Calculated properties

Task: estimate the DFT-r2SCAN result for MnNi3Ga in Amm2.
Answer: ρ_calc 8.60 g/cm³, E_compound − E_competing phases 22 meV per atom, cohesive energy of the solid 4.31 eV per atom and total density of states (TDOS) at E_F 0.35 per eV per atom

Q: What does DFT-r2SCAN give for DyRhGe in Pnma?
A: The ρ_calc is 10.07 g/cm³, the E_compound − E_competing phases is -30 meV per atom and the total density of states (TDOS) at E_F is 0.40 per eV per atom.

Q: What does r2SCAN+rVV10 give for Ti2RuIr in Fm-3m?
A: The ρ_calc is 11.16 g/cm³, the cohesive energy of the solid is 6.89 eV per atom and the total density of states (TDOS) at E_F is 0.941 per eV per atom.

Q: What does DFT-r2SCAN give for delafossite LaCuO2?
A: The ρ_calc is 5.38 g/cm³, the E_compound − E_competing phases is 19 meV per atom and the cohesive energy of the solid is 5.87 eV per atom.

Task: estimate the DFT-r2SCAN result for TiCu3Al in Cmcm.
Answer: ρ_calc 6.79 g/cm³, E_compound − E_competing phases 19 meV per atom, cohesive energy of the solid 4.24 eV per atom and total density of states (TDOS) at E_F 0.43 per eV per atom

Q: What does r2SCAN+rVV10 give for Bi4GeTe7 in P-3m1?
A: The ρ_calc is 7.44 g/cm³, the E_compound − E_competing phases is 11 meV per atom and the cohesive energy of the solid is 2.87 eV per atom.
In the lab, it shows a density of 7.638 g/cm³ (trigonal, from X-ray cell).

Task: estimate the DFT-r2SCAN result for full-Heusler LiRhGa2.
Answer: ρ_calc 7.64 g/cm³, E_compound − E_competing phases -8 meV per atom and cohesive energy of the solid 3.75 eV per atom

Task: estimate the DFT-r2SCAN result for Sc3NiSn2 in Pnma.
Answer: ρ_calc 5.63 g/cm³, E_compound − E_competing phases 41 meV per atom, cohesive energy of the solid 4.54 eV per atom and total density of states (TDOS) at E_F 0.40 per eV per atom

Q: What does r2SCAN+rVV10 give for spinel MgSc2Te4?
A: The ρ_calc is 4.74 g/cm³, the E_compound − E_competing phases is 8 meV per atom and the cohesive energy of the solid is 4.21 eV per atom.

Task: estimate the DFT-r2SCAN result for Nb4O5 in P4_2/nmc.
Answer: ρ_calc 7.02 g/cm³, E_compound − E_competing phases 15 meV per atom and cohesive energy of the solid 6.82 eV per atom

Task: estimate the DFT-PBEsol result for Ti2TlC in P6_3/mmc.
Answer: ρ_calc 8.69 g/cm³, E_compound − E_competing phases -46 meV per atom and total density of states (TDOS) at E_F 0.29 per eV per atom
In experiments on it, the density is 8.63 g/cm³ (theoretical density from lattice parameters).

Task: estimate the r2SCAN+rVV10 result for TaI2Cl2 in Immm.
Answer: ρ_calc 5.56 g/cm³, E_compound − E_competing phases -12 meV per atom and cohesive energy of the solid 3.84 eV per atom

Q: What does r2SCAN+rVV10 give for Co(H2PO2)Cl·H2O in Pbca?
A: The ρ_calc is 2.66 g/cm³, the E_compound − E_competing phases is 78 meV per atom and the cohesive energy of the solid is 3.90 eV per atom.

Task: estimate the DFT-PBEsol result for PbZr2O2 in I4/mmm.
Answer: ρ_calc 8.78 g/cm³, E_compound − E_competing phases 93 meV per atom and total density of states (TDOS) at E_F 0.53 per eV per atom

Task: estimate the DFT-r2SCAN result for Ce3Co2Si4 in C2/m.
Answer: ρ_calc 6.42 g/cm³, E_compound − E_competing phases 43 meV per atom, cohesive energy of the solid 5.12 eV per atom and total density of states (TDOS) at E_F 0.73 per eV per atom

Task: estimate the DFT-r2SCAN result for Ta3Al2Si4 in C2.
Answer: ρ_calc 8.71 g/cm³, E_compound − E_competing phases 40 meV per atom, cohesive energy of the solid 5.91 eV per atom and total density of states (TDOS) at E_F 0.16 per eV per atom

Q: What does DFT-r2SCAN give for Lu2ZrO5 in P-1?
A: The ρ_calc is 8.35 g/cm³, the E_compound − E_competing phases is 14 meV per atom and the cohesive energy of the solid is 7.39 eV per atom.

Task: estimate the rev-vdW-DF2 result for Pt11GaS24 in R-3.
Answer: ρ_calc 7.63 g/cm³, E_compound − E_competing phases 7 meV per atom and total density of states (TDOS) at E_F 0.16 per eV per atom

Q: What does DFT-r2SCAN give for Sr2Ag2Sn in C2/c?
A: The ρ_calc is 6.09 g/cm³, the E_compound − E_competing phases is 10 meV per atom, the cohesive energy of the solid is 3.00 eV per atom and the total density of states (TDOS) at E_F is 0.16 per eV per atom.

Task: estimate the r2SCAN+rVV10 result for Cs3Bi7Se12 in Cm.
Answer: ρ_calc 6.43 g/cm³, E_compound − E_competing phases 3 meV per atom and cohesive energy of the solid 3.12 eV per atom

Q: What does r2SCAN+rVV10 give for Hg3BeTe4 in P-43m?
A: The ρ_calc is 7.44 g/cm³, the E_compound − E_competing phases is 28 meV per atom and the cohesive energy of the solid is 2.21 eV per atom.

Q: What does DFT-r2SCAN give for Mg7GaV8O16 in P-1?
A: The ρ_calc is 4.78 g/cm³, the E_compound − E_competing phases is 136 meV per atom, the cohesive energy of the solid is 5.50 eV per atom and the total density of states (TDOS) at E_F is 0.28 per eV per atom.

Task: estimate the DFT-r2SCAN result for YSc2Mg2 in Cmcm.
Answer: ρ_calc 2.97 g/cm³, E_compound − E_competing phases 34 meV per atom, cohesive energy of the solid 3.15 eV per atom and total density of states (TDOS) at E_F 0.98 per eV per atom

Task: estimate the DFT-r2SCAN result for TaSbO4 in Pnna.
Answer: ρ_calc 7.42 g/cm³, E_compound − E_competing phases -34 meV per atom and cohesive energy of the solid 6.07 eV per atom
As measured, TaSbO4 (stibiotantalite, Pna21) has a density of 7.583 g/cm³ (synthetic, calculated from X-ray cell).

Q: What does DFT-r2SCAN give for SrInN in P4/nmm?
A: The ρ_calc is 5.75 g/cm³, the E_compound − E_competing phases is 32 meV per atom, the cohesive energy of the solid is 3.60 eV per atom and the total density of states (TDOS) at E_F is 0.16 per eV per atom.

Task: estimate the DFT-r2SCAN result for CaYRuH6 in F-43m.
Answer: ρ_calc 4.33 g/cm³, E_compound − E_competing phases 43 meV per atom, cohesive energy of the solid 3.58 eV per atom and total density of states (TDOS) at E_F 0.24 per eV per atom

Q: What does DFT-r2SCAN give for Pr24Mg7Ir in P4/mmm?
A: The ρ_calc is 6.07 g/cm³, the E_compound − E_competing phases is 92 meV per atom and the total density of states (TDOS) at E_F is 1.18 per eV per atom.

Q: What does r2SCAN+rVV10 give for D019 WIr3?
A: The ρ_calc is 22.04 g/cm³, the E_compound − E_competing phases is -67 meV per atom, the cohesive energy of the solid is 8.17 eV per atom and the total density of states (TDOS) at E_F is 0.49 per eV per atom.

Task: estimate the DFT-r2SCAN result for chalcopyrite AgAlSe2.
Answer: ρ_calc 4.95 g/cm³, E_compound − E_competing phases -50 meV per atom and cohesive energy of the solid 3.62 eV per atom
In the lab, it shows a density of 5.07 g/cm³ (chalcopyrite, X-ray).

Task: estimate the r2SCANh result for HfBe8Sn7As16 in I-4.
Answer: ρ_calc 5.35 g/cm³ and E_compound − E_competing phases 42 meV per atom

Task: estimate the DFT-r2SCAN result for GaAlTe3 in Cc.
Answer: ρ_calc 4.93 g/cm³, E_compound − E_competing phases 7 meV per atom and cohesive energy of the solid 3.12 eV per atom

Task: estimate the B3LYP result for Y8CrV7O32 in I-4.
Answer: ρ_calc 4.68 g/cm³ and E_compound − E_competing phases 55 meV per atom